r2SCAN meta-GGA predicts that a chlorine interstitial defect in TiSi₂ (titanium disilicide) in Cmcm (most stable site, Cl next to 4 Si and 3 Ti, host Si displaced off the lattice sites) (remark: rough, from a coarse k-mesh) has a defect relaxation volume of 29.2 Å^3.
rev-vdW-DF2 predicts that the band of the bend of CH bonded to two C and Ru (mixed with the C-C stretch of CH bonded to two C and Ru; the 4th highest in wavenumber of 6 such; 6 modes per cell) at the reacting site after the step Ru(EtCp)2 → C14H17Ru* + H* (Ru(EtCp)2 dissociates at a C-H bond of an ethyl's CH3) on Ir(111) covered by a quarter monolayer of fcc-hollow O in a (2×2) structure (1.0 nm² cell) (remark: such values missed their lab check in r2SCAN+rVV10; the product may have lower forms) has an intensity-weighted band centre (harmonic) of 1018 cm⁻¹.
r2SCAN+rVV10//rev-vdW-DF2 predicts that the elementary step CH₃N(CH)CH₂CN(CH)CH₃* + * → CH₃N(C)CH₂CN(CH)CH₃* + H* on Co(0001) (remark: the same calculation in rev-vdW-DF2 missed its lab check; its magnetic state may differ from rev-vdW-DF2's; the program warned about an electronic state) has an Ea from the adsorbed reactant of 0.16 eV.
DD-PBE0 on HSE06 geometries gives the aluminum-aluminum pair (Al_Hf–Al_Hf) in polar orthorhombic hafnium oxide in Pca2₁ (charge -1, spin 1/2, about C1 symmetry, nucleus: Hf with 7 O at 2.03 to 2.30 Å, 2.2 Å from the atom with the most spin) (remark: this charge is never the stable one; the electron may be partly the host's own; the isotropic part lacks core polarization) an isotropic hyperfine coupling constant of ¹⁷⁷Hf of -10.9 MHz and an axial part (A∥ − A_iso)/2 of the ¹⁷⁷Hf hyperfine tensor of -0.36 MHz.
r2SCAN meta-GGA gives a Ga atom (bonded to 5 O at 1.86 to 2.04 Å) in non-crystalline Ga₂O₃ (defect-free, quenched sample 8) (remark: such values missed their lab check; a learned potential made the glass; the sign means little, as η is near 1) a nuclear quadrupole coupling constant C_Q of ⁷¹Ga of -8.3 MHz and a quadrupole asymmetry parameter η of 0.99.
r2SCAN+rVV10 predicts that the band of the skeletal bend at Mo bonded to three N and O (mixed with the skeletal bend at N bonded to two C and Mo; 2 modes per cell) at the reacting site before the step O-Mo(NMe2)3* → O-MoH(NMe2)2* + MeN=CH2 (earlier: Mo(NMe2)4 binds at O-H and loses NMe2 as HNMe2) on α-cristobalite SiO₂(101) slab bearing 4.9 single silanols (≡Si-OH) per square nanometer of surface (1.6 nm² cell) (remark: such values missed their lab check in r2SCAN+rVV10; less sure, as it couples to atoms that were held) has an intensity-weighted band centre (harmonic) of 348 cm⁻¹ and an ω_harm (D in place of H) of 312 cm⁻¹.
r2SCAN on HSE06 geometries gives a nitrogen-on-boron antisite defect in h-boron nitride (at the measured lattice, charge +1, spin 1/2, about D3h symmetry, nucleus: N with 1 N at 1.38 Å and 2 B at 1.48 Å, 1.38 Å from the atom with the most spin, mean of 3 alike) a ¹⁴N nuclear quadrupole coupling constant of 5.52 MHz and a Voronoi atomic spin population ρ of 0.109 electrons.
r2SCAN+rVV10//rev-vdW-DF2 gives the reaction Ni(Me-amd)* + H* → Ni* + HMe-amd* on Al-terminated NiAl(100) (HMe-amd: N,N'-dimethylacetamidine, Me-amd: N,N'-dimethylacetamidinate) (remark: the same calculation in rev-vdW-DF2 missed its lab check) an activation energy relative to the separately adsorbed reactants of 1.45 eV.
r2SCAN meta-GGA gives C on Si's site with added H near the interface of SiO2 on 4H-SiC(11-20) (6.8 Å into the 4H-SiC from interface 1) (remark: one site in one model; the same calculation in HSE06 missed its lab check) a trap energy ET − EV for the +1/0 transition, with EV of 4H-SiC of 1.09 eV and a trap energy ET − EV for the 0/-1 transition, with EV of 4H-SiC of 2.25 eV.
PBEsol ΔSCF on r2SCAN+rVV10 geometries predicts that a surface Al atom (bonded to 3 O, and to C of the adsorbate; 0.1 Å below the adsorbate-free surface's top heavy atom) beside intact adsorbed GaMe3 on clean a-Al₂O₃ slab (coverage 0.90 per nm²) (remark: its lab check passed, but had no case like this; one small patch, and a learned potential made the glass; partly dissociated, with a bond stretched by over 18%; at best metastable, as a reacted form is lower) has an Al 2p3/2 BE shift from the substrate signal of -0.66 eV.
HSE06 hybrid DFT gives a germanium atom occupying a selenium lattice site in S₃SeZn₄ in P4̄3m (an ordered alloy) an emission linewidth at 300 K for hole capture by the -1 charge state of 0.39 eV.
HSE06 on r2SCAN geometries gives a Ga atom (bonded to 4 O; to 5 O without the defect; 3.54 Å from the defect) at interstitial H (charge -1; as a hydroxyl; nearest metals Ga at 2.4 Å, Ga at 2.5 Å, In at 2.6 Å, Ga at 2.7 Å and In at 2.9 Å) in a-InGaZnO (In:Ga:Zn = 2:3:1) (remark: such values missed their lab check; a learned potential made the glass; it may ionize in a larger cell; metals trap two of the electrons, and in HSE06 such forms are almost never as stable as charge +1; the sign means little, as η is near 1) a nuclear quadrupole coupling constant C_Q of ⁷¹Ga of 18.5 MHz.
harmonic transition-state theory on RPBE//rev-vdW-DF2 predicts that the reaction of adsorbed HfCl₄ with adsorbed SiH₃ to adsorbed HfCl₃ and adsorbed SiH₃Cl on Si-terminated HfSi(210) (axes b < c < a) has a log10 k_fwd (s⁻¹ per site, unit coverages) at 200 °C of 1.8, a log10 k_fwd (s⁻¹ per site, unit coverages) at 300 °C of 3.8, a log10 k_fwd (s⁻¹ per site, unit coverages) at 400 °C of 5.2 and a log₁₀(k_−1/s⁻¹), reverse step, per site with θ = 1 for each reacting adsorbate, T = 300 °C of 6.0.
ωB97M-V/C-PCM//B3LYP-D4 gives the aqueous cleavage of the Al-N bond of Al(NH2)2(NH3)-NHAl(NH2)2(NH3) (a cluster model of AlN) by HCl (3 further explicit waters, etchant at 1 mol/L, its parts already together, direct path with no adduct) (remark: this method missed its lab check; includes the metal's uptake of water; the metal may hold too few waters; forms with a further bridge, which can be much lower, were left out) a ΔG of the reactant complex vs. separated reactants (25 °C) of -309.7 kJ mol⁻¹, a Gibbs free energy of the transition state (Al–Cl formation, Al–N cleavage) relative to the separated reactants at 25 °C of -203.9 kJ mol⁻¹ and a G(product complex) − G(separated reactants) at 25 °C of -268.0 kJ mol⁻¹.
optB88-vdW//rev-vdW-DF2 gives the reaction TaCl* → Ta* + Cl* on Si-terminated TaSi₂(101̄2) precovered with 15.7 Si per nm² (1.53 nm² cell) (remark: this method puts whole depositions too far uphill; an adsorbed state may be short-lived; the surface itself rearranges; the layer rearranges into a lower form than its reference; the layer has a lower arrangement that the search missed; the layer is metastable) a reaction energy E_rxn, non-interacting separate adsorbates of 0.74 eV.
r2SCAN+rVV10 gives the Mn_W+O_Se complex, two substituents on neighbouring sites, in isolated free-standing monolayer 2H-WSe₂ (remark: not checked against measurements) a formation energy when neutral (from α-Mn, O2 gas, bcc W and solid Se) of -0.43 eV.